{"formula": "monoclinic AgMnO₂", "sg": "C2/m", "xc": "r²SCAN", "remark": "not the ground state", "maximum atom-resolved spin moment [Bohr magnetons]": 3.474}
{"formula": "rhombohedral RbCeS₂", "sg": "R3̄m", "case": "uniaxially strained by -1.2% along [11̄00]", "xc": "r²SCAN", "maximum atom-resolved spin moment [Bohr magnetons]": 0.996, "elastic strain energy [meV/atom]": 0.872, "uniaxial stress σ (positive in tension) [GPa]": -0.766}